DFT results

rhombohedral Hf$_{2}$TiSe$_{6}$ in R-3, 2D sheet, 2-layer stack / PW91 (remark: doubtful) / density of electronic states g(E) within roughly 0.2 eV on either side of the Fermi level: 0.106 states/eV per atom
Ge3C in P-6m2, neutral Ge vacancy (site 3 of 3), 32-atom cell / PBEsol / density of electronic states g(E) within roughly 0.4 eV on either side of the Fermi level: 0.247 states/eV per atom
monoclinic Co$_{2}$PtNi$_{3}$Si$_{6}$ in Pm, Pd substituting for Ni ($\mathrm{Pd_{Ni}}$) (site 1 of 3), x_Pd = 16.7% / PBE / density of electronic states g(E) within roughly 0.4 eV on either side of the Fermi level: 0.285 states/eV per atom
MgTe3 in P-421m, (100) surface, 7.8 Å film / r2SCAN (remark: doubtful: the cells may differ in a second way, such as a distortion that only some of them made, so their differences needn't come from the stated change) / electron affinity: 5.1 eV
TiGe2O6 in C2, (001) surface, 17.6 Å film / PBEsol / computed bandgap energy: 3.9 eV
monoclinic TiS$_{3}$ in P2$_{1}$/m, 2D sheet, layer number N = 1 / PBE+D3(BJ) / mean nearest-neighbor separation: 2.247 Å / thickness t measured between outermost atomic centres: 5.673 Å / cell length a: 3.375 Å / b-axis length: 4.919 Å
TaVP2 in Imm2, (100) surface, 6.5 Å film / PBE / specific surface energy: 2.6 J/m^2
alpha-Ga2O3 in R-3c, (0001) surface, 9.1 Å film / PBE / mean nearest-neighbor separation: 1.899 Å / distance between the top and bottom atomic planes of the slab: 6.958 Å / min. internuclear distance: 1.798 Å
fcc Ti (110), slab thickness = 5.7 Å / PBEsol / density of electronic states g(E) within roughly 0.2 eV on either side of the Fermi level: 1.802 states/eV per atom
tetragonal Ag$_{6}$InSn in P4/mmm, neutral missing Ag atom ($\mathrm{v_{Ag}}$) (next to 8 Ag, 2 In and 2 Sn), 32-atom supercell / PBEsol (remark: doubtful) / density of electronic states g(E) within roughly 0.4 eV on either side of the Fermi level: 0.293 states/eV per atom
tetragonal Li$_{2}$BaGa$_{2}$ (100) in I4/mmm, slab thickness = 7.4 Å / PBEsol / work function: 3.3 eV
tetragonal ZrGa$_{3}$ in I4/mmm, Al substituting for Ga ($\mathrm{Al_{Ga}}$) (site 2 of 2), x_Al = 16.7% / LAK / density of electronic states g(E) within roughly 0.4 eV on either side of the Fermi level: 0.285 states/eV per atom
Ag9GaSn2 in P-3m1 / PET-MAD-S 1.6 (machine-learned potential) / E$_{form}$: 0.0 eV atom⁻¹
WMo in Imma, (001) surface, 4.5 Å film / PBE / specific surface energy: 2.9 J/m^2
hcp Y (11-20) in P6$_{3}$/mmc, slab thickness = 9.0 Å / PBE / computed bandgap energy: 0.0 eV [experiment: bulk Y (α, P63/mmc): band gap 0 eV (a metal, no gap)]
RhCo, (100) surface slab, ~8 Å slab cut parallel to {0001} of the hexagonal parent structure, with Al occupying the outermost Co sites / AM05 / density of electronic states g(E) within roughly 0.2 eV on either side of the Fermi level: 1.151 states/eV per atom / spin polarisation near the Fermi level: -24.58 % / largest local spin magnetic moment μ$_{spin}$: 1.600 μ_B